Simulation summary

formula & symmetry & functional & remark & formation energy [eV per atom] \\
\hline
PtAs2O6 & P-31m & PBE & doubtful: it includes the strain energy of another functional's geometry & -0.72 \\